Calculated properties

Formula & System & Theory & Remark & Result \\
\hline
surface-bound AlF on the (111) facet of rhodium & 1.01 nm² cell & RPBE//rev-vdW-DF2 & not checked against measurements & average E_ads at 15.9 adsorbates/nm², negative for exothermic adsorption -2.24 eV \\
tetragonal WSi2(112) slab with Si termination and a CH3 adsorbate layer & 1.24 nm² cell & rev-vdW-DF2 & not checked against measurements; the surface itself rearranges; may be far too high, as forms that rebuild the surface were set aside & average E_ads at 10.5 adsorbates/nm², negative for exothermic adsorption -1.96 eV \\
adlayer of cod on Al-terminated θ-CuAl2(001) & 1.83 nm² cell, cod: 1,5-cyclooctadiene & r2SCAN+rVV10//rev-vdW-DF2 & not checked against measurements; the surface itself rearranges; a forced packing, past saturation & average E_ads at 3.8 adsorbates/nm², negative for exothermic adsorption -0.74 eV \\
adlayer of CO on the Si-terminated (111) surface of C54 TiSi2 & 1.36 nm² cell & optB88-vdW//rev-vdW-DF2 & not checked against measurements & average E_ads at 0.7 adsorbates/nm², negative for exothermic adsorption -1.28 eV; average E_ads at 2.2 adsorbates/nm², negative for exothermic adsorption -1.24 eV; average E_ads at 4.4 adsorbates/nm², negative for exothermic adsorption -1.14 eV; average E_ads at 6.6 adsorbates/nm², negative for exothermic adsorption -0.94 eV \\